{"formula": "MgZnSn2As4", "sg": "I-4", "xc": "r2SCAN", "lattice constant a [Å]": 5.965, "lattice constant c [Å]": 11.90}
{"formula": "CaCu4P2", "sg": "P4_2/mnm", "xc": "r2SCAN", "formation energy [eV per atom]": -0.5}
{"formula": "MgScPd4Sn2", "sg": "R-3m", "xc": "PBEsol", "volume [Å³ per atom]": 17}
{"formula": "BaAs2Te2Se6", "sg": "P-1", "case": "(110) surface plane, 4.3 Å film", "xc": "r2SCAN", "surface energy [J/m²]": 0.2}